Simulation summary

hybrid DFT (HSE06) predicts that In3GaP3Sb (Amm2) has a conduction-band effective mass of 0.08 m_0. r²SCAN+rVV10 gives the (100) surface of Ca2PtO4 (Pbam) (5.7 Å film) a CBM depth below vacuum of 3.61 eV.